At the r2SCAN level, Ti2WGe2 (P4/mbm, No. 127) shows a formation energy of -0.5 eV per atom.